We ran PET-MAD-S 1.6 (machine-learned potential) on CdZn3S4 [P-43m] and found that its shear modulus (Hill average) is 27.98 GPa, its Young's modulus (Hill average) is 74.13 GPa, its elastic constant C11 is 93.32 GPa, its elastic constant C12 is 59.04 GPa and its elastic constant C44 is 38.87 GPa. We ran PET-OMAD-S (machine-learned potential) on trigonal Ga3NPAs [No. 156] and found that its volume is 17.8 Å³ per atom. When Ti5CN4 [R-3m] is calculated with PBEsol, the volume is 9.5 Å³ per atom. When rhombohedral VMoN2 [No. 166] (lattice fixed to that of TaMoN2) is calculated with rev-vdW-DF2, the net moment is 0.33 μB per atom. We ran GLLB-SC on trigonal HfSn3S2Se6 [No. 156] (biaxial ε∥ = +1.6%, (0001) plane) and found that its computed smallest direct gap is 1.554 eV. We ran PBE+U on spinel zinc ferrite [No. 227] (FM ordering) (remark: doubtful) and found that its largest spin moment on one atom is 4.154 μB. Measurements on ZnFe2O4 (spinel, Fd-3m) find an ordered moment of 4 μB (for Fe, extrapolated to 0 K). When monoclinic InS (indium monosulfide) [No. 12] (biaxial ε∥ = +1%, (001) plane) is calculated with r²SCAN+rVV10, the lowest optical phonon at the zone centre (negative if imaginary) is 60.07 cm⁻¹. We ran CHGNet 0.3.0 (machine-learned potential) on a freestanding sheet of WTe2 (tungsten ditelluride) (uniaxial strain εyy = -0.8%, y in-plane and ⊥ shortest lattice vector) and found that its lowest optical phonon at the zone centre (negative if imaginary) is 83.98 cm⁻¹. When In2GaP2As [I-4m2] is calculated with LDA, the bulk modulus is 72 GPa. When orthorhombic CuSn4 [No. 68] (biaxial ε∥ = +3%, (010) plane) is calculated with PBEsol (remark: doubtful: the k-mesh, or the interpolation on it, may be too coarse), the mean in-plane stress, positive in tension is 1.842 GPa. We ran LDA on Mg3Al2N4 [C2/c] (+2.4% uniaxial strain along [100], other dimensions held) and found that its computed band gap is 2.73 eV. We ran PBEsol on trigonal KLaH2 [No. 164] and found that its energy of formation is -0.22 eV per atom. When monoclinic NaLiY2Te4 [No. 8] is calculated with HSE06@PBE, the computed smallest direct gap is 1.839 eV. We ran rigid-ion Morse (force field) on orthorhombic ordered Zr0.5Ti0.5O2 [No. 31] (biaxial ε∥ = -0.8%, (010) plane) and found that its energy relative to the unstrained cell is 1.329 meV/atom and its mean in-plane stress, positive in tension is -1.390 GPa. When orthorhombic PtNiSi2 [No. 31] is calculated with r2SCAN, the computed band gap is 0.00 eV. When hcp tin [No. 194] is calculated with PBE, the density is 7.108 g/cm³, the mean distance to the nearest neighbour is 3.362 Å, the lattice constant a is 3.434 Å, the lattice constant c is 5.432 Å and the shortest distance from Sn to another atom is 3.362 Å. Measurements on Sn (β, tetragonal, I41/amd) find a density of 7.265 g/cm³ (293 K). We ran HSE06 on trigonal ordered Ge0.25Si0.75C [No. 156] and found that its computed band gap is 2.89 eV. When a sheet of PbSe (+0.5% uniaxial strain in its plane, at right angles to a shortest lattice vector) is calculated with LDA, the mean electron mass is 0.11 electron masses. We ran PBEsol on rhombohedral MgGeSb2 [No. 160] and found that its density is 4.480 g/cm³, its mean distance to the nearest neighbour is 2.663 Å, its lattice constant a is 4.452 Å, its lattice constant c is 22.05 Å and its mean distance from the Ge site to its 4 nearest neighbours is 2.728 Å. We ran PBEsol on YScO3 [P3m1] and found that its hole mass (harmonic mean over directions) is 0.878 m_e. We ran PBE on Al2PAs [R3m] (at 1.5 GPa) and found that its computed smallest direct gap is 2.196 eV. When rhombohedral Al4HfTaC5 [No. 160] is calculated with MACE-MPA-0 (machine-learned potential), the elastic constant C44 is 105.5 GPa. When orthorhombic VFeZn12 [No. 65] is calculated with PBE, the volume is 15.6 Å³ per atom. We ran SevenNet-0+D3(BJ) (machine-learned potential) on rhombohedral ordered GaTe0.5Se0.5 [No. 160] (at 2 gigapascals) (remark: without LO-TO splitting) and found that its top optical phonon is 290 cm⁻¹.